Within HSE06, the Cd_{Ga}-Fe_{Ga} complex in wurtzite GaN (P6_3mc) (charge -1, spin 5/2, about Cs symmetry, nucleus: Cd with 4 N at 2.17 to 2.19 Å, part of the defect, 3.19 Å from the atom with the most spin) (remark: the isotropic part lacks core polarization) is found to have a smallest-magnitude principal value of the ¹¹¹Cd hyperfine tensor of -0.96 MHz, a ¹¹¹Cd principal hyperfine coupling of intermediate magnitude of -2.42 MHz and a largest-magnitude principal value of the ¹¹¹Cd hyperfine tensor of -6.70 MHz.